First-principles data

According to r2SCAN+rVV10, CaAu2SnS4 in No. 23 has a mean electron effective mass of 0.45 electron masses.

At the r2SCAN+rVV10 level, C12H24MnN10O10 in No. 2 shows a mean electron effective mass of 20.00 electron masses.

At the r2SCAN level, BaRe2O8·H2O in No. 2 shows a mean electron effective mass of 19.00 electron masses.

At the r2SCAN+rVV10 level, SrLaBr5 in No. 11 shows a mean electron effective mass of 12.00 electron masses.

At the r2SCAN level, RbLiTiO3 in No. 63 shows a mean electron effective mass of 2.10 electron masses.

At the r2SCAN+rVV10 level, C16H14Cu2I2S2 in No. 2 shows a mean electron effective mass of 19.00 electron masses.

At the r2SCAN+rVV10 level, C18H14BrNO2S in No. 2 shows a mean electron effective mass of 20.00 electron masses.

According to r2SCAN, AgAuGa2S4 in No. 82 has a mean electron effective mass of 0.15 electron masses.

At the r2SCAN+U level, BaBe2MnF8 in No. 12 shows a mean electron effective mass of 0.60 electron masses.

At the r2SCAN+U level, W2O2(PO4)(P2O7) in No. 14 shows a mean electron effective mass of 7.30 electron masses.

According to r2SCAN+rVV10, Rb2CaThTe4 in No. 10 has a mean electron effective mass of 0.75 electron masses.

According to r2SCAN+rVV10, CuAlCr4Te8 in No. 216 has a mean electron effective mass of 1.20 electron masses.

At the r2SCAN+U level, NiGeF4 in No. 31 shows a mean electron effective mass of 5.60 electron masses.

According to r2SCAN, B2S3 in Cc has a mean electron effective mass of 0.72 electron masses.

At the r2SCAN level, BiBO3 in R-3c shows a mean electron effective mass of 0.88 electron masses.

At the r2SCAN+rVV10 level, C4H11BBrF4N in P21/m shows a mean electron effective mass of 3.80 electron masses.

According to r2SCAN+U+rVV10, CsCaMnBr5 in No. 15 has a mean electron effective mass of 2.10 electron masses.

At the r2SCAN level, TlNO3-III shows a mean electron effective mass of 3.40 electron masses.

According to r2SCAN+U, Ra3Ti3O8 in No. 2 has a mean electron effective mass of 1.40 electron masses.

At the r2SCAN+rVV10 level, Cs2MgBe2Se4 in C2/m shows a mean electron effective mass of 0.73 electron masses.

At the r2SCAN+rVV10 level, Ga3AsTe3 in No. 31 shows a mean electron effective mass of 0.23 electron masses.

According to r2SCAN+rVV10, C5H5BBrF4N in No. 15 has a mean electron effective mass of 3.60 electron masses.

At the r2SCAN+rVV10 level, MnGa2Te3S in No. 1 shows a mean electron effective mass of 0.65 electron masses.

According to r2SCAN+rVV10, C16H12NiO12 in No. 2 has a mean electron effective mass of 3.10 electron masses.